Calculations on Al single atom + V_Se(top) in free-standing 1H-MoSe2 monolayer (where it lands from above, in a periodic sheet of 80 atoms) with HSE06+rVV10 on r2SCAN+rVV10 geometries yield a highest occupied eigenvalue aligned to the electrostatic vacuum potential on the atom's side of -5.72 eV and an E_LUMO − E_vac (atom side) of -4.42 eV.
Calculations on one Ru atom on free-standing pristine monolayer 1H-WS2 (where it lands, in a periodic sheet of 81 atoms) with r2SCAN+rVV10 yield a highest occupied eigenvalue aligned to the electrostatic vacuum potential on the atom's side of -5.02 eV and an E_LUMO − E_vac (atom side) of -4.24 eV.
Calculations on lone bismuth atom on a free-standing one-layer h-BN membrane with a 21.8° pentagon/heptagon tilt grain boundary of the B-B bonded type (where it lands from above, in a periodic sheet of 96 atoms) with r2SCAN+rVV10 (remark: the cell has a second, opposite boundary) yield a highest occupied eigenvalue aligned to the electrostatic vacuum potential on the atom's side of -4.94 eV and an E_LUMO − E_vac (atom side) of -3.22 eV.
With HSE06+rVV10 on r2SCAN+rVV10 geometries, we obtain for free-standing h-BN monolayer with one B vacancy, the 3 atoms bordering it swapped for O, plus one Cd adatom (where it lands, in a periodic sheet of 71 atoms) a highest occupied eigenvalue aligned to the electrostatic vacuum potential on the atom's side of -5.54 eV and an E_LUMO − E_vac (atom side) of -1.16 eV.
With HSE06+rVV10 on r2SCAN+rVV10 geometries, we obtain for free-standing monolayer h-BN with a Stone-Wales defect (in a periodic sheet of 72 atoms) a highest filled level relative to the vacuum (upper face) of -6.22 eV and a lowest empty level relative to the vacuum (upper face) of -1.52 eV.
With r2SCAN+rVV10, we obtain for single Al atom on free-standing ML 1T-SnS2 with a top-bottom S vacancy pair at the shortest possible separation (where it lands, in a periodic sheet of 46 atoms) (remark: the spin state depends on the k-mesh) a highest occupied eigenvalue aligned to the electrostatic vacuum potential on the atom's side of -5.32 eV and an E_LUMO − E_vac (atom side) of -5.19 eV.
Calculations on single Zn atom on free-standing monolayer 1H-WSe2 with a single W vacancy (where it lands from above, in a periodic sheet of 80 atoms) with r2SCAN+rVV10 yield a highest occupied eigenvalue aligned to the electrostatic vacuum potential on the atom's side of -5.14 eV and an E_LUMO − E_vac (atom side) of -4.85 eV.
Calculations on single bismuth adatom on suspended monolayer InSe without defects (where it lands, in a periodic sheet of 64 atoms) with r2SCAN+rVV10 yield a highest occupied eigenvalue aligned to the electrostatic vacuum potential on the atom's side of -5.28 eV and an E_LUMO − E_vac (atom side) of -4.16 eV.
With r2SCAN+rVV10, we obtain for single Cd atom on free-standing monolayer 1H-WS2 with a single W vacancy (where it lands, in a periodic sheet of 80 atoms) a highest occupied eigenvalue aligned to the electrostatic vacuum potential on the atom's side of -5.50 eV and an E_LUMO − E_vac (atom side) of -5.19 eV.
With r2SCAN+rVV10, we obtain for single gold adatom on suspended monolayer InSe without defects (where it lands, in a periodic sheet of 64 atoms) a highest occupied eigenvalue aligned to the electrostatic vacuum potential on the atom's side of -5.05 eV and an E_LUMO − E_vac (atom side) of -4.64 eV.
Calculations on one Y atom on free-standing pristine monolayer GaS (where it lands, in a periodic sheet of 64 atoms) with r2SCAN+rVV10 yield a highest occupied eigenvalue aligned to the electrostatic vacuum potential on the atom's side of -4.03 eV and an E_LUMO − E_vac (atom side) of -3.26 eV.
With r2SCAN+rVV10, we obtain for one Sn atom on free-standing monolayer 1T-ZrS2 with two S vacancies, one in each face and as close as they can be (where it lands, in a periodic sheet of 46 atoms) (remark: the spin state depends on the k-mesh) a highest occupied eigenvalue aligned to the electrostatic vacuum potential on the atom's side of -5.05 eV and an E_LUMO − E_vac (atom side) of -4.92 eV.